Computed values

With r²SCAN on HSE06 geometries, we obtain for a Sc_Mg-Ti_Mg pair in magnesium oxide MgO (charge 0, spin 3/2, about C2v symmetry, nucleus: O with 5 Mg at 2.07 to 2.11 Å and 1 Ti at 2.23 Å, 2.23 Å from the atom with the most spin, mean of 2 alike) an eQV_zz/h at the ¹⁷O nucleus of -0.21 MHz and a site spin magnetisation (Voronoi-cell integration) of 0.037 electrons.

With r²SCAN on HSE06 geometries, we obtain for a Hf_Al-H_i pair in aluminum nitride AlN (charge -1, spin 1/2, about C1 symmetry, nucleus: Al with 4 N at 1.87 to 1.90 Å, 5.38 Å from the atom with the most spin) (remark: the isotropic part lacks core polarization) an a_iso(²⁷Al) of 33.5 MHz and a b(²⁷Al) = (A∥ − A_iso)/2 of 1.28 MHz.

Calculations on O trapped at a vacancy of Zr in cubic zirconium nitride ZrN [Fm-3m] (O with 3 Zr and 4 N neighbors) with r²SCAN (remark: not checked against measurements; a site further from the vacancy may bind it more) yield a vacancy trapping energy of interstitial oxygen neglecting zero-point energy (positive when trapping is favorable) of 0.07 eV and an Eb of interstitial O to the vacancy (with ZPE, Eb > 0 for attraction) of 0.08 eV.

With ωB97M-V/SMD//B3LYP-D4 with no outer waters, we obtain for the aqueous [Ca(C2H3O2)(OH)(H2O)4] complex (distorted capped octahedral, singlet, ligand bound by 2 carboxyl O; ligand, in any protonation state: acetate) an ε_HOMO of -10.154 eV, an E_LUMO (possibly a diffuse state) of 0.507 eV, an implicit solvation energy of -151.3 kJ mol⁻¹ and an electric dipole moment of 11.05 D.

Calculations on AlH3(N(CH3)3) adsorbed on Ru(0001) precovered with 3.1 Me-amd per nm² (1.59 nm² cell, Me-amd: N,N'-dimethylacetamidinate) with r²SCAN+rVV10//rev-vdW-DF2 (remark: the same calculation in rev-vdW-DF2 missed its lab check on clean surfaces; it may split as it lands; the clean surface's cell may differ in width) yield a change in adsorption energy relative to the clean surface (positive = weaker binding) of 1.88 eV.

Calculations on the 8-formula-unit perovskite BaZrO3 cell containing 1 In in place of Zr and 1 H on interstitial sites (0 K clamped monodomain response, lowest-energy atomic arrangement found, zero-stress geometry in Pm, axes apc ≤ bpc ≤ cpc) with LDA (remark: not checked against measurements) yield a b-axis relative permittivity between −1 and +1 MV/cm of 46.6, a polarisation response to a 1 MV/cm field along b, in the less polarisable sense of 4.03 μC/cm², a volumetric capacitive energy density at 1 MV cm⁻¹ along b, for the field sign giving the smaller induced polarization of 2.00 J/cm³, a b-axis polarization induced by a 1 MV/cm field of the softer polarity of 4.04 μC/cm² and a volumetric capacitive energy density at 1 MV cm⁻¹ along b, for the field sign giving the larger induced polarization of 2.02 J/cm³.

With transition-state theory with Eckart tunneling on PW6B95-D3(BJ)//ωB97X-D3(BJ), we obtain for the gas-phase reaction Al(CH3)(NH2)Cl + NH3 → Al(NH2)2Cl + CH4 (remark: the same calculation in ωB97M-V missed its lab check on rates) a log10 k_HPL at 100 °C (k in cm³/molecule/s) of -18.1, a log10 k_HPL at 200 °C (k in cm³/molecule/s) of -17.1, a log10 k_HPL at 300 °C (k in cm³/molecule/s) of -16.4 and a log10 k_HPL at 400 °C (k in cm³/molecule/s) of -15.9.

Calculations on gaseous PdH (name: palladium monohydride) with binary-encounter-Bethe (BEB) theory on G0W0 levels//ωB97X-D3(BJ) (remark: not checked against measurements) yield a total EI cross section (70 eV) of 7.63 Å², a total EI cross section (100 eV) of 7.47 Å², a total EI cross section (200 eV) of 6.14 Å², a total EI cross section (500 eV) of 3.75 Å² and a total EI cross section (1000 eV) of 2.31 Å².

With DD-RSH-CAM, we obtain for Ni_i in cubic ZnS (remark: a lower state may be missing; a further charge may be stable; this method missed its lab check) a most positive stable charge of 2 e and a lowest stable charge state q of 0.00 e.

With r²SCAN on r²SCAN+rVV10 geometries, we obtain for a Cl atom (bonded to Ti; one of 3 alike) of intact adsorbed TiCl4 on monoclinic HfO2(-111) fluorinated to 18.3 F atoms/nm² (surface coverage 0.76 nm⁻²) (remark: the surface is metastable, as it has a lower form; partly dissociated, with a bond stretched by over 18%; a bond of the surface opens) a ground-state Bader charge of Cl of -0.45 e, a final-state Bader charge of Cl, including the core-hole charge of 0.14 e, a Bader electron gain ΔN of the adsorbate in response to core ionization (overestimates the transferred charge) of 0.15 and a range (max − min) of Cl 2p3/2 shifts over like atoms in the initial-state approximation of 0.13 eV.

With r²SCAN+rVV10, we obtain for the band of the Si-O stretch of OH bonded to Si (mixed with the bend of OH bonded to Si; motion of the slab's own bonds; the lower in wavenumber of 2 such; 3 modes per cell) at the reacting site after the step O-MoOCl3* + H → O-MoOCl2* + HCl (earlier: MoOCl4 binds at O-H and loses Cl as HCl) on α-cristobalite SiO2(101) surface with 4.9 single silanol groups per nm² (1.6 nm² per periodic cell) (remark: such values missed their lab check in r2SCAN+rVV10; the product may have lower forms) a mean harmonic wavenumber weighted by IR intensity of 897 cm^-1 and a ν̃_harm with H replaced by ²H of 850 cm^-1.

Calculations on vacancy-mediated Sn diffusion in cubic Mo-Al compound Mo3Al [Pm-3n] (replacing molybdenum, with a molybdenum-site vacancy as its partner) with r²SCAN (remark: this method missed its lab check; an upper bound) yield an activation energy of diffusion at a fixed vacancy concentration of 2.50 eV.

Calculations on Al-terminated Al3Ti(110) with subsurface interstitial N (1.4 N atoms/nm², lowest-energy site 2.15–5 Å below the surface) with RPBE on rescaled rev-vdW-DF2 geometries (remark: the same calculation in rev-vdW-DF2 missed its lab check on pure metals) yield a reaction energy ΔE for NH3(g) → absorbed N + 3/2 H2(g) (ΔE < 0 exothermic) of 0.41 eV and a ΔE vs. N(ads) of 0.52 eV.

Calculations on gaseous Si(NMe2)3(OH) (name: tris(dimethylamino)(hydroxy)silane) with binary-encounter-Bethe (BEB) theory on G0W0 levels//ωB97X-D3(BJ) (remark: not checked against measurements) yield a total EI cross section (10 eV) of 0.708 Å², a total EI cross section (12 eV) of 1.69 Å², a total EI cross section (15 eV) of 4.36 Å², a total EI cross section (20 eV) of 11.0 Å², a total EI cross section (30 eV) of 20.9 Å² and a total EI cross section (50 eV) of 29.2 Å².

Calculations on Co_i in alpha-Al2O3 [R-3c] (+1 charge state with 2 unpaired e⁻) with HSE06 (partly with r²SCAN force constants) + T-matrix (remark: not checked against measurements; the defect's scattering is probably a little low; a charged defect's resonance can depend on the cell's size; leaves out scattering by the defect's spin or reorientation) yield a minimum resonant phonon-scattering frequency, sharp or broad, from the phase shifts δ(ω) of 5.4 THz.

With r²SCAN+rVV10, we obtain for sphalerite-type AlN with Mg and Ge occupying 12.5% and 12.5% of the cation sublattice, respectively (no applied stress, one SQS realization with cell contents Al36Mg6Ge6N48) (remark: not checked against measurements) an a of 4.410 Å.

Calculations on a Mg_C-N_C pair in cubic C [Fd-3m] (charge +1, spin 1, about C3v symmetry, nucleus: Mg with 1 N at 1.80 Å and 11 C at 1.87 to 2.55 Å, part of the defect, 1.87 Å from the atom with the most spin) with r²SCAN on HSE06 geometries yield a ²⁵Mg quadrupolar coupling constant CQ of -15.6 MHz and a site spin magnetisation (Voronoi-cell integration) of 0.121 electrons.

Calculations on the gas-phase reaction MoCp2 + Si(OH)(CH3)(OSiH3)2 → MoH(OSi(CH3)(OSiH3)2)Cp2 (second reactant: a molecular model of a silanol beside a methyl; surface modeled: a low-k organosilicate) with transition-state theory with Eckart tunneling on ωB97M-V//ωB97X-D3(BJ) (remark: not checked against measurements; needs a change of spin, so may be far slower; another path, which needs no crossing of spins, may set the rate) yield a high-pressure-limit log₁₀(reaction efficiency per collision) on the singlet PES at 100 °C of -11.5, a high-pressure-limit log₁₀(reaction efficiency per collision) on the singlet PES at 200 °C of -10.8, a high-pressure-limit log₁₀(reaction efficiency per collision) on the singlet PES at 300 °C of -10.4 and a high-pressure-limit log₁₀(reaction efficiency per collision) on the singlet PES at 400 °C of -10.0.

Calculations on the band of the antisymmetric Hf-Cl stretch of Cl bonded to Hf (one mode per cell) at the reacting site after the step S-H* + HfCl4 → S-HfCl3* + HCl on Ge(100)-(2×1) with 0.5 ML SH and 0.5 ML H (one of each on every dimer, SH all on one side of the row) (1.3 nm² per periodic cell) with r²SCAN+rVV10 (remark: the product may have lower forms) yield a mean bond distance of the stretching bonds of 2.385 Å and a Cartesian interatomic force constant along the bond of 9.9 eV/Å².

With rev-vdW-DF2, we obtain for the band of the antisymmetric Si-N stretch of NH bonded to two Si (one mode per cell) at the reacting site before the step Ru(chd)(CO)3 → Ru(chd)(CO)2* + CO (chd = 1,3-cyclohexadiene) on NH2/NH-terminated β-Si3N4(0001) (6.0 NH2 nm⁻², 6.0 NH nm⁻²) (1.5 nm² per periodic cell) (remark: such values missed their lab check in r2SCAN+rVV10; less sure, as it couples to atoms that were held) a harm. freq. of 926 cm^-1.

With r²SCAN+rVV10, we obtain for a shorted capacitor of wurtzite Ga0.67Sc0.33N (0001) between Au(111) electrodes (8 cation planes thick, ordered alloy with zigzag chains of the rarer cation, fcc Au strained to fit the film, abrupt single-domain model) (remark: not checked against measurements) a normal component of the zero-field polarization for the geometry of the film's central layers, measured from the centrosymmetric layered hexagonal structure of 112.0 μC/cm², an electric displacement field (D) at the film midplane of 110.3 μC/cm², an out-of-plane strain at the film center relative to bulk with the same in-plane lattice parameters of -0.3 % and a mean out-of-plane polar cation–anion off-centring in the bulk material of 0.58 Å.

Calculations on an O atom (bonded to 1 Ga and 2 Zn; 3.23 Å from the defect) at interstitial H (charge -1; as a hydroxyl; nearest metals Zn at 2.5 Å, Zn at 2.6 Å, Zn at 2.7 Å, Zn at 2.8 Å and Zn at 2.9 Å) in amorphous Ga-Zn oxide (Ga:Zn = 1:5) with r²SCAN (remark: such values missed their lab check; a learned potential made the glass; metals trap two of the electrons, and in HSE06 such forms are almost never as stable as charge +1; includes a lasting rearrangement of the glass) yield a ¹⁷O quadrupolar coupling constant C_Q of 3.57 MHz and an electric-field-gradient (EFG) asymmetry η of 0.51.

Calculations on the ligand transfer F* + HfCl4 → Cl* + HfFCl3, which hands Cl to a top Zn atom (originally bonded to 4 F and 1 O) on fluorinated (10-10)-oriented wurtzite ZnO, fluorine areal density 11.9×10¹⁴ cm⁻² (1.34 nm² slab cell) with HSE06-D3(BJ)//r²SCAN+rVV10 (remark: r2SCAN+rVV10 missed its lab check on barriers; a higher saddle may lie on the way; a more strongly bound state lies off this path; the saddle may be that of another motion; the surface is metastable, as it has a lower form) yield a largest cumulative energy rise from any state to a later one on the reaction and desorption pathway of 1.36 eV.

Calculations on the gas-phase formation of Ta(CH3)F4 and In(CH3)2F from TaF5 and In(CH3)3 via ligand exchange with ωB97X-D3(BJ) yield a relative entropy ΔS of the singlet TS in step 2 of 2 at 298 K and 1 bar (separated reactants as zero) of -197.6 J/(mol K) and a ZPE(TS) − ΣZPE(separated reactants) for step 2 of 2 on the singlet path of 7.3 kJ mol⁻¹.